Computed values

Crystal, Symmetry, Functional, Result
rhombohedral ThCeN₂, #166, r2SCAN, shear modulus 85 GPa; Young's modulus 213 GPa
MgPd4, I4/m, r2SCAN, bulk modulus 151 GPa